First-principles data

PBEsol predicts that cubic HfK2O6Te (Fm-3m, No. 225) (-2.4% uniaxial strain along [001]) has an E_strain of 9.006 meV atom⁻¹ and a uniaxial stress (tension positive) of -9.718 GPa.